{"formula": "a-InGaZnO4 (low density, 5.24 g/cc)", "case": "Zn atom (bonded to 4 O at 1.91 to 2.06 Å), melt-quench model no. 4, without defects", "xc": "r²SCAN with semicore states", "remark": "such values missed their lab check; a learned potential made the glass", "⁶⁷Zn quadrupole coupling constant (C_Q) [MHz]": 21.5}